First-principles data

trigonal Mo4SSe5Te2 [P3m1, #156] by PBE0@PBE => calculated direct gap Eg,dir 2.290 eV